Calculated properties

| Compound | Symmetry | Theory | Result |
|---|---|---|---|
| triclinic TiBiSiO5 | P-1, #2 | r2SCAN+U+rVV10 | atomic volume 12.7 A^3/atom |
| orthorhombic BeNiHfS4 (beryllium nickel hafnium sulfide) | Pnma, #62 | r2SCAN+rVV10 | D_calc 5.04 g/cm^3; energy above the convex hull of competing phases 93 meV per atom; cohesive energy Ec 5.15 eV per atom |
| tetragonal Co2GaTaS6 (cobalt gallium tantalum sulfide) | I-4m2, #119 | r2SCAN+rVV10 | D_calc 5.46 g/cm^3; energy above the convex hull of competing phases 53 meV per atom; cohesive energy Ec 4.76 eV per atom; DOS at the Fermi level 0.17 per eV per atom |
| tetragonal YMn2AlGe (yttrium manganese aluminum germanide) | I4mm, #107 | r2SCAN meta-GGA | largest atomic magnetic moment 3.59 μB; μ0M 0.00 T; absolute spin polarisation at the Fermi level 0.00 %; magnetic energy difference ΔE = E_other − EFM (lowest-energy other order) -104 meV per magnetic atom |